Task: estimate the LDA on r²SCAN+rVV10 geometries result for a shorted MIM capacitor with a wurtzite Al0.67Sc0.33N(0001) dielectric and Pt(111) electrodes (8 cation planes thick, ordered alloy with zigzag chains of the rarer cation, fcc Pt strained to fit the film, abrupt single-domain model, with 2/3 N added for each outermost cation at its top interface, polarized toward the top interface) (remark: not checked against measurements; includes any change in the interface's reconstruction).
Answer: ΔE vs. the stoichiometric interface (ref. N2, 0 K, uncorrected) 0.15 eV per N added